First-principles data

With PBEsol, we obtain for the neutral O_{i} defect in Al5InN4P2 (Cm) (36-atom host supercell) a largest host-atom relaxation distance of 0.918 angstrom. With r2SCAN, we obtain for the neutral V_{P} defect in Ba2P2Sc (C2/c) (30-atom host supercell) a largest host-atom relaxation distance of 0.127 angstrom. Calculations on the neutral O_{i} defect in AuP8Pd3 (R-3) (24-atom host supercell) with r2SCAN yield a largest host-atom relaxation distance of 0.465 angstrom. With r2SCAN, we obtain for the neutral N_{i} defect in CMo4N7Zr4 (Pm) (32-atom host supercell) a largest host-atom relaxation distance of 0.349 angstrom. With r2SCAN, we obtain for the neutral W_{Hf} defect (site 2 of 3) in C4Hf3Ti2W3 (P3m1) (48-atom host supercell) (remark: doubtful: the cells may differ in a second way, such as a distortion that only some of them made, so their differences needn't come from the stated change) a largest host-atom relaxation distance of 0.222 angstrom. Calculations on the neutral V_{Se} defect in Ba2S2Se2Ta (I4/mmm) (35-atom host supercell) with r2SCAN yield a largest host-atom relaxation distance of 0.280 angstrom. Calculations on the neutral S_{i} defect in PdS4Zr2 (I4_1/amd) (28-atom host supercell) with PBEsol yield a largest host-atom relaxation distance of 0.555 angstrom. With r2SCAN, we obtain for the neutral Na_{i} defect in K2LiNaTe2 (P-4m2) (24-atom host supercell) a largest host-atom relaxation distance of 0.381 angstrom. Calculations on the neutral B_{i} defect in AlBN2 (P-4m2) (32-atom host supercell) with r2SCAN yield a largest host-atom relaxation distance of 0.819 angstrom. With r2SCAN, we obtain for a neutral Fe vacancy in ZrTi3Fe4 (P4/mmm) (32-atom cell) a largest host-atom relaxation distance of 0.139 angstrom. Calculations on the neutral O_{i} defect in Ag4Al3Ca2Zn (P-4m2) (30-atom host supercell) with r2SCAN yield a largest host-atom relaxation distance of 0.514 angstrom. With r2SCAN, we obtain for the neutral As_{Ga} defect (site 2 of 3) in AlAs2Ga3N2 (Cm) (32-atom host supercell) a largest host-atom relaxation distance of 0.423 angstrom.